L21 FeCo2Ga, Ge incorporated on the Ga sublattice (Ge_Ga), substitution level 1/8
functional: r²SCAN
a: 5.672 Å
mean dopant-site bond length (CN = 8): 2.439 Å
change in average atomic volume: 0.039 %

Co4 Nb1 Ta1 (space group P-6m2)
functional: PBEsol+DMFT
largest paramagnetic-state d-shell local moment at long times: 0.375 μ_B
largest unscreened (instantaneous) d-shell local moment: 1.758 μ_B